Simulation summary

We ran r2SCAN on Y$_3$MgRu$_2$ (space group #123) and found that its elastic constant (C11) is 154 GPa, its elastic constant (C12) is 43.3 GPa, its elastic constant (C13) is 43.6 GPa, its elastic constant (C33) is 77.8 GPa, its elastic constant (C44) is 35.2 GPa and its elastic constant (C66) is 24.6 GPa.

When NiPtCuGa (space group #47) is calculated with r2SCAN, the elastic constant (C44) is 104 GPa, the elastic constant (C55) is 91.5 GPa and the elastic constant (C66) is 113 GPa.

When Sc$_2$CuAs (space group #11) is calculated with r2SCAN, the elastic constant (C11) is 186 GPa, the elastic constant (C12) is 60.3 GPa, the elastic constant (C13) is 66.7 GPa, the elastic constant (C22) is 178 GPa, the elastic constant (C23) is 71.8 GPa and the elastic constant (C33) is 140 GPa.

When Zr5MoRh4 (space group P4/mmm) is calculated with r2SCAN, the elastic constant (C11) is 229 GPa, the elastic constant (C12) is 162 GPa, the elastic constant (C13) is 119 GPa, the elastic constant (C33) is 269 GPa, the elastic constant (C44) is 37.4 GPa and the elastic constant (C66) is 46.0 GPa.